Computed values

orthorhombic Sr₄SbBr₅ (Immm, #71) / HSE06 hybrid DFT / theoretical least direct gap: 2.07 eV / theoretical band gap with spin-orbit coupling: 1.99 eV / theoretical least direct gap with spin-orbit coupling: 1.99 eV
monoclinic CaBi₄S₇ (Cm, #8) / r²SCAN+rVV10 / field gradient Vzz (Ca): -1.70 ×10²¹ V/m² / field gradient's asymmetry (Ca): 0.29 / quadrupole coupling size (Ca): 1.68 MHz / highest NQR line (Ca): 0.356 MHz
ZrCoGe3 (Cmmm) / r2SCAN meta-GGA / interband ε2 (0.5 eV): 34 / interband ε2 (0.75 eV): 30 / interband ε2 (1 eV): 19 / interband ε2 (1.25 eV): 19 / interband ε2 (1.5 eV): 21 / interband ε2 (2 eV): 24
tetragonal ordered Mg₀.₅Zn₀.₅S (I-42d, #122) / r2SCAN meta-GGA / distance to the next valence band: 0.00 eV
orthorhombic Ag₂CuS₂ (Immm, #71) / r2SCAN meta-GGA (remark: elastically unstable) / density: 5.73 g/cm³
Ti6Sn5 (Immm) / r2SCAN meta-GGA / states at Fermi level with spin-orbit coupling: 0.67 per eV per atom
Zr3VF15 (R-3c) / r²SCAN+U / volume: 12.0 Å³/atom
hexagonal MgAg₆Al (P-6m2, #187) / r2SCAN meta-GGA / absorption of a small sphere in water (400 to 700 nm): 25 μm²/μm³ / absorption of a small sphere in water (700 to 1350 nm): 1.4 μm²/μm³
Au5Zn3In (P63/mcm) / r2SCAN meta-GGA / plasma frequency: 6.55 eV / rms Fermi velocity: 11.3 ×10⁵ m/s / resistivity times mean free path: 13.7 ×10⁻¹⁶ Ω m² / lowest plasma frequency: 6.49 eV / highest plasma frequency: 6.58 eV / resistivity times mean free path along best axis: 13.1 ×10⁻¹⁶ Ω m²
triclinic C₉H₁₃N₃O (P-1, #2) / HSE06 hybrid DFT / theoretical least direct gap: 4.17 eV / theoretical band gap with spin-orbit coupling: 4.17 eV
monoclinic RbHf₂Cl₉ (P2/c, #13) / r²SCAN+rVV10 / volume: 27.5 Å³/atom
tetragonal La₂AuZn₄Si₃ (P-4m2, #115) / r2SCAN meta-GGA / colour CIELAB (L*): 79 / colour CIELAB (a*): -1 / colour CIELAB (b*): 0.00 / colour CIELAB (C*): 1
Tl3BeF5 (I4/mcm) / r²SCAN shifted to the HSE06 gap / refractive index at 589 nm (across c): 1.92 / refractive index at 589 nm (along c): 1.90
orthorhombic TlIn₂GaSe₄ (I222, #23) / r²SCAN+rVV10 / mean Bader charge (Tl): 0.55 e / mean Bader charge (In): 0.89 e / mean Bader charge (Ga): 1.06 e / mean Bader charge (Se): -0.85 e
cubic ordered KHg₀.₅Zn₀.₅F₃ (Fm-3m, #225) / r2SCAN meta-GGA / nearest neighbours (Zn–F): 2.01 Å / nearest neighbours (Hg–F): 2.27 Å / nearest neighbours (K–F): 3.02 Å
monoclinic Au₃Sn₂Si (C2/c, #15) / r2SCAN meta-GGA / wavelength (dip in reflectance): 400 nm / reflectance (dip in reflectance): 53 %
rhombohedral Cs₃AuSe₂ (R-3c, #167) / r²SCAN+rVV10 / gap slope with pressure: 107 meV/GPa / theoretical gap slope with log volume: -1.81 eV / theoretical least direct gap slope with log volume: -1.81 eV / hydrostatic bulk modulus: 16.9 GPa
cubic Na₃Mg(CO₃)₂Cl (Fd-3, #203) / r2SCAN meta-GGA / energy above hull: 0.0 meV/atom / cohesive energy: 5.02 eV/atom / density: 2.41 g/cm³; vs observed: density = 2.38 g/cm³ (northupite, single crystal, natural crystals, suspension)
monoclinic TlTiF₄ (C2/c, #15) / r²SCAN+U / volume: 15.5 Å³/atom
rhombohedral Mg₂PdAl₃ (R-3m, #166) / r2SCAN meta-GGA / elastic constant (C11): 148 GPa / elastic constant (C12): 59.0 GPa / elastic constant (C13): 49.6 GPa / elastic constant (C33): 202 GPa / elastic constant (C44): 52.5 GPa / elastic constant (C14): 14.8 GPa
tetragonal Cu₃Ag (P4/nmm, #129) / r2SCAN meta-GGA (remark: metallic, and in good metals electrons carry most of the heat) / electronic thermal conductivity by Wiedemann Franz at 300 K: 290 W/(m K) / bulk over shear modulus: 4.16 / longitudinal sound speed: 4.40 km/s / transverse sound speed: 1.88 km/s / mean sound speed: 2.12 km/s / Debye temperature: 269 K / minimum lattice thermal conductivity: 0.82 W/(m K)
Sr2AuGe (P21/m) / r2SCAN meta-GGA / volume: 29.5 Å³/atom
Y2PtAl6Si4 (R-3m) / r2SCAN meta-GGA / field gradient Vzz (Y): 0.31 ×10²¹ V/m² / field gradient's asymmetry (Y): 0.00
orthorhombic Zr₂Ni₅Rh (Pbam, #55) / r2SCAN meta-GGA / plasma frequency: 3.32 eV / rms Fermi velocity: 3.22 ×10⁵ m/s / resistivity times mean free path: 19.7 ×10⁻¹⁶ Ω m² / lowest plasma frequency: 3.18 eV / highest plasma frequency: 3.52 eV / resistivity times mean free path along best axis: 17.4 ×10⁻¹⁶ Ω m²
orthorhombic CsCuPdF₅ (Imma, #74) / r2SCAN meta-GGA / energy above hull: 12 meV/atom / cohesive energy: 3.65 eV/atom / density: 4.98 g/cm³
tetragonal La₂MgRh₃Ga₄ (P-4m2, #115) / r2SCAN meta-GGA / permittivity at 633 nm (ε1): -4.8 / permittivity at 633 nm (ε2): 15
monoclinic LiSr₂PuO₆ (P2₁/c, #14) / r²SCAN shifted to the HSE06 gap / onset of direct absorption at 1 per μm: 3.48 eV / theoretical onset above band gap: 0.09 eV / onset of direct absorption at 10 per μm: 3.63 eV / direct absorption at 589 nm: 0.00 per μm / efficiency of an ideal solar cell 0.5 μm thick by direct absorption: 1.3 %
cubic La₄NiZn (F-43m, #216) / r2SCAN meta-GGA / energy of formation: -0.21 eV/atom
orthorhombic Y₅Si₃N₉ (Cmce, #64) / r2SCAN meta-GGA / volume: 12.6 Å³/atom
monoclinic Sc₅TiN₆ (C2/m, #12) / r2SCAN meta-GGA / reflectance (450 nm): 29 % / reflectance (550 nm): 27 % / reflectance (633 nm): 18 % / reflectance (650 nm): 17 %
orthorhombic NiPt₆Ge (Fmmm, #69) / r²SCAN + spin-orbit coupling / magnetic anisotropy constant: 2.60 MJ/m³ / magnetic anisotropy energy: 1.9 meV per magnetic atom / spin magnetisation: 0.15 T
Dy3CuGeS7 (P63) / r2SCAN meta-GGA / electron density of states mass: 1.3 m_e / effective density of conduction states at 300 K: 3.6e+19 per cm³ / distance to the next conduction band: 0.39 eV / hole mass: 1.2 m_e / hole density of states mass: 2.0 m_e / effective density of valence states at 300 K: 7.2e+19 per cm³